Simulation summary

Crystal; Symmetry; System; Method; Remark; Result
baddeleyite (zirconia); -; Sc-Nb pair (Sc(Zr)–Nb(Zr)), charge 0, atom: Nb with 7 O at 1.88 to 2.31 Å, part of the defect; HSE06 ΔSCF on r²SCAN geometries; such values missed their lab check, which had only other elements; Nb 3d XPS chemical shift vs. Nb on the Zr site (q = +1) -0.26 eV
monoclinic hafnium oxide; P21/c; Nb-Ba pair (Nb(Hf)–Ba(Hf)), charge -1, atom: Nb with 7 O at 1.87 to 2.37 Å, part of the defect; HSE06 ΔSCF on r²SCAN geometries; such values missed their lab check, which had only other elements; Nb 3d XPS chemical shift vs. Nb on the Hf site (q = +1) -0.77 eV